Computed values

formula  case  functional  remark  ΔE relative to 0.667 TiO2 (rutile) + 0.333 GeO2 (rutile) [meV per formula unit]
periodic (101) heterostructure of rutile-structured TiO2 and GeO2  repeating sequence of 2 then 1 cation planes, unstressed cell  r2SCAN+rVV10  not checked against measurements  67.3